Simulation summary

cubic ZrCr₂Mn [#216]
functional: MACE-MPA-0 (machine-learned potential)
bulk modulus: 133 GPa

monoclinic Li₂SnGeSe₃S [#8]
functional: GGA-PBEsol
bulk modulus: 27 GPa

cubic Nb₆IrAl [#200]
functional: HSE
bulk modulus: 209 GPa

TiTaNb4N6 [P-6m2]
functional: GGA-PBEsol
bulk modulus: 337 GPa

trigonal KRhS₂ [#164]
functional: PET-MAD-S 1.6 (machine-learned potential)
bulk modulus: 68 GPa

cubic KNa₂As [#225]
functional: PET-OMat-S (machine-learned potential)
bulk modulus: 20 GPa

Mg2HfZrAu4 [P4/mmm]
functional: PET-MAD-S 1.6 (machine-learned potential)
bulk modulus: 87 GPa

tetragonal Hf₃AgGa₂ [#123]
functional: optPBE-vdW
bulk modulus: 111 GPa

trigonal NaPdO₆Br [#149]
functional: GGA-PBEsol
bulk modulus: 64 GPa

cubic Sr₆Pb₂SO [#225]
functional: LDA
bulk modulus: 45 GPa

rhombohedral PbB₂ZrS₆ [#148]
functional: SevenNet-l3i5 (machine-learned potential)
bulk modulus: 43 GPa

cubic Mg₄ZnCd₃Al₄ [#215]
functional: GGA-PBEsol
bulk modulus: 53 GPa

hexagonal ZrTaNb₄N₆ [#187]
functional: GGA-PBEsol
bulk modulus: 330 GPa

cubic Nb₇Ge [#200]
functional: PET-OMat-S (machine-learned potential)
bulk modulus: 163 GPa

rhombohedral CaPdZnGa [#160]
functional: PET-OMAD-S (machine-learned potential)
bulk modulus: 57 GPa

tetragonal RbHgF [#129]
functional: PET-MAD-S 1.6 (machine-learned potential)
bulk modulus: 21 GPa